First-principles data

With DFT (PBEsol), we obtain for Y2Ir4Ge3Si (space group P-4m2) a D(E) averaged from about 0.4 eV below to about 0.4 eV above E$_{F}$ of 0.485 states/eV per atom.

With r2SCAN+SOC, we obtain for neutral P$_{i}$ in TaNbMo$_{5}$P$_{7}$ (space group P3m1) (42 atoms/cell) a D(E) averaged from about 0.4 eV below to about 0.4 eV above E$_{F}$ of 0.447 states/eV per atom.

With hybrid DFT (HSE06), we obtain for MnFeAl$_{12}$ (space group Amm2) a D(E) averaged from about 0.4 eV below to about 0.4 eV above E$_{F}$ of 0.221 states/eV per atom.

With DFT (r2SCAN), we obtain for Cs₂RuCl₄Br₂ (space group I4/mmm) (remark: doubtful: the run may have ended in a false, metastable or unconverged electronic or spin state) a D(E) averaged from about 0.4 eV below to about 0.4 eV above E$_{F}$ of 0.354 states/eV per atom, an electron spin polarization in an energy window around E$_{F}$ of -99.56 %, a C11 of 25.13 GPa, a C12 of 4.84 GPa, a C13 of 8.83 GPa and a C33 of 16.31 GPa.

Calculations on Y$_{4}$Sb$_{3}$Bi (space group I4/mmm) with DFT (PBEsol) (remark: doubtful: the average over energy may be far from the value at the Fermi level itself, and can even change the other way) yield a D(E) averaged from about 0.4 eV below to about 0.4 eV above E$_{F}$ of 0.171 states/eV per atom.

Calculations on Cd$_{In}$ in Y$_{2}$IrIn (space group P4/mmm) (site fraction 1/8) with r2SCAN+SOC yield a D(E) averaged from about 0.4 eV below to about 0.4 eV above E$_{F}$ of 0.530 states/eV per atom.

Calculations on Pt$_{Fe}$ in ZrFeCo$_{4}$ (space group F$\bar{4}$3m) (site fraction 1/4) with MS-PBEl yield a D(E) averaged from about 0.4 eV below to about 0.4 eV above E$_{F}$ of 0.881 states/eV per atom, an electron spin polarization in an energy window around E$_{F}$ of -55.80 %, a total spin moment per cell of 30.88 μB and a maximum spin magnetic moment on a single atom of 3.048 μB.

Calculations on neutral v$_{Cu}$ in AuCu$_{2}$Sn$_{3}$ (space group R$\bar{3}$c) (24 atoms/cell) with hybrid DFT (HSE06) yield a D(E) averaged from about 0.4 eV below to about 0.4 eV above E$_{F}$ of 0.304 states/eV per atom.

With r2SCAN+SOC, we obtain for neutral v$_{Ru}$ (next to 6 Al, 2 Nb and 6 Ru) in NbRu$_{5}$NiAl$_{5}$ (space group I$\bar{4}$m2) (24 atoms/cell) a D(E) averaged from about 0.4 eV below to about 0.4 eV above E$_{F}$ of 0.344 states/eV per atom.

Calculations on Lu substituting for Ag (site 2 of 2) in 4H-Ag (space group P63/mmc) (1 in 36) with DFT (r2SCAN) (remark: doubtful) yield a D(E) averaged from about 0.4 eV below to about 0.4 eV above E$_{F}$ of 0.260 states/eV per atom.

With BEEF-vdW, we obtain for neutral v$_{O}$ (site 1 of 2) in La$_{2}$IrRhP$_{2}$O$_{2}$ (space group P$\bar{4}$m2) (32 atoms/cell) a D(E) averaged from about 0.4 eV below to about 0.4 eV above E$_{F}$ of 0.535 states/eV per atom.

With r2SCAN+D4, we obtain for AgCu$_{15}$Al$_{4}$ (space group P4/mmm) a D(E) averaged from about 0.4 eV below to about 0.4 eV above E$_{F}$ of 0.298 states/eV per atom.

Calculations on PbRu$_{2}$TiO$_{6}$ (space group R3) with hybrid DFT (HSE06) (remark: doubtful: the run may have ended in a false, metastable or unconverged electronic or spin state) yield a D(E) averaged from about 0.4 eV below to about 0.4 eV above E$_{F}$ of 0.103 states/eV per atom, an electron spin polarization in an energy window around E$_{F}$ of -90.17 % and a maximum spin magnetic moment on a single atom of 1.105 μB.

Calculations on Nb5V2CN6 (space group P3m1) with DFT-LDA yield a D(E) averaged from about 0.4 eV below to about 0.4 eV above E$_{F}$ of 0.323 states/eV per atom.

With hybrid DFT (HSE06), we obtain for Au$_{3}$Zn$_{2}$Cu$_{6}$ (space group C2/m) a D(E) averaged from about 0.4 eV below to about 0.4 eV above E$_{F}$ of 0.220 states/eV per atom and an alloy formation enthalpy from the C2/m parent compounds Au$_{3}$Cu$_{8}$ and Au$_{3}$Zn$_{8}$ of -48.34 meV per atom.

Calculations on Fe$_{2}$Pt$_{5}$Ni$_{3}$ (space group P4/mmm) with r2SCAN+rVV10 yield a D(E) averaged from about 0.4 eV below to about 0.4 eV above E$_{F}$ of 0.900 states/eV per atom, an electron spin polarization in an energy window around E$_{F}$ of -61.27 % and a maximum spin magnetic moment on a single atom of 3.298 μB.

With DFT (PBEsol), we obtain for Ni$_{Fe}$ in Rh2O3(II)-type Fe$_{2}$O$_{3}$ (site fraction 1/16) (remark: doubtful) a D(E) averaged from about 0.4 eV below to about 0.4 eV above E$_{F}$ of 0.749 states/eV per atom, an electron spin polarization in an energy window around E$_{F}$ of -81.62 %, a total spin moment per cell of 14 μB and a maximum spin magnetic moment on a single atom of 0.918 μB.

With hybrid DFT (HSE06), we obtain for neutral v$_{Zn}$ in PdCuZnAl (space group P4mm) (32 atoms/cell) a D(E) averaged from about 0.4 eV below to about 0.4 eV above E$_{F}$ of 0.236 states/eV per atom.

Calculations on neutral v$_{Cu}$ in Zr$_{2}$CuAs$_{4}$ (space group P$\bar{4}$m2) (28 atoms/cell) with DFT (PBEsol) yield a D(E) averaged from about 0.4 eV below to about 0.4 eV above E$_{F}$ of 0.269 states/eV per atom.

Calculations on Al$_{Sn}$ (site 6 of 8) in Au$_{5}$Cu$_{3}$Sn$_{8}$ (space group P3m1) (site fraction 1/24) with hybrid DFT (HSE06) yield a D(E) averaged from about 0.4 eV below to about 0.4 eV above E$_{F}$ of 0.292 states/eV per atom.

With DFT-LDA, we obtain for a neutral Al-on-Ni antisite in Zr2NiAu3Al2 (space group P3m1) (32-atom cell) a D(E) averaged from about 0.4 eV below to about 0.4 eV above E$_{F}$ of 0.469 states/eV per atom.

With r2SCAN+SOC, we obtain for a neutral Zr vacancy (site 1 of 2) in Hf3Zr2N5 (space group Cm) (30-atom cell) a D(E) averaged from about 0.4 eV below to about 0.4 eV above E$_{F}$ of 0.290 states/eV per atom.

With hybrid DFT (HSE06), we obtain for neutral Fe$_{Si}$ in Nb$_{5}$Fe$_{4}$Si$_{4}$ (space group I4/m) (26 atoms/cell) a D(E) averaged from about 0.4 eV below to about 0.4 eV above E$_{F}$ of 0.392 states/eV per atom, an electron spin polarization in an energy window around E$_{F}$ of -0.92 %, a total spin moment per cell of 24.35 μB and a maximum spin magnetic moment on a single atom of 2.955 μB.

Calculations on Ag$_{Pd}$ in MgPd$_{2}$Au$_{5}$ (space group Pbam) (site fraction 1/8) with MS-B86bl yield a D(E) averaged from about 0.4 eV below to about 0.4 eV above E$_{F}$ of 0.279 states/eV per atom.

Calculations on Rh$_{2}$Cu$_{2}$Zn$_{3}$ (space group R$\bar{3}$m) with optPBE-vdW yield a D(E) averaged from about 0.4 eV below to about 0.4 eV above E$_{F}$ of 0.484 states/eV per atom.

With DFT (PBEsol), we obtain for Ti$_{W}$ in CrWN$_{2}$ (space group Cm) (site fraction 1/8) a D(E) averaged from about 0.4 eV below to about 0.4 eV above E$_{F}$ of 0.421 states/eV per atom, a total spin moment per cell of 0.003 μB and a maximum spin magnetic moment on a single atom of 2.055 μB.

Calculations on neutral v$_{Nb}$ (site 1 of 3) in Nb$_{5}$Ge (space group Cmmm) (24 atoms/cell) with r2SCAN+SOC yield a D(E) averaged from about 0.4 eV below to about 0.4 eV above E$_{F}$ of 0.811 states/eV per atom.

Calculations on IrNi5CuAu (space group Immm) with DFT-LDA (remark: doubtful) yield a D(E) averaged from about 0.4 eV below to about 0.4 eV above E$_{F}$ of 1.679 states/eV per atom.

With LAK, we obtain for TaIrNi4 (space group F-43m) a D(E) averaged from about 0.4 eV below to about 0.4 eV above E$_{F}$ of 0.959 states/eV per atom.

With DFT (PBEsol), we obtain for Nb$_{Hf}$ in HfTi$_{4}$Al$_{2}$C$_{3}$ (space group R3m) (site fraction 1/4) a D(E) averaged from about 0.4 eV below to about 0.4 eV above E$_{F}$ of 0.349 states/eV per atom.

Calculations on a neutral W vacancy (8-fold site) in W2B3 (space group Imm2) (25-atom cell) with r2SCAN+SOC yield a D(E) averaged from about 0.4 eV below to about 0.4 eV above E$_{F}$ of 0.232 states/eV per atom.

Calculations on CaPdRhGe$_{2}$ (space group I$\bar{4}$m2) with hybrid DFT (HSE06) yield a D(E) averaged from about 0.4 eV below to about 0.4 eV above E$_{F}$ of 0.413 states/eV per atom.